DFT results

With r2SCAN with HSE06 band edges, we obtain for a Hf5Sn3 contact on gallium nitride (000-1) (remark: this method failed its lab check) an electron Schottky barrier of 1.26 eV and a hole Schottky barrier of 1.89 eV. Calculations on a bismuth oxyiodide/platinum diselenide van der Waals heterostructure with HSE06 with r2SCAN's spin-orbit shift yield a calculated energy gap of the bottom layer of 1.741 eV and a calculated energy gap of the top layer of 2.015 eV. Calculations on F-43m AlAs(111)A on F-43m AlP(111)B, fit 3 with r2SCAN+rVV10 (remark: not checked against measurements) yield a VBO (film relative to the substrate) of 0.59 eV and a CBO (film relative to the substrate) of 0.38 eV. With r2SCAN+rVV10, we obtain for a stack of two CdPb2O2Cl2 monolayers (remark: this method failed a lab check: normal stiffness) an interlayer normal stiffness of 69.3 GPa/nm.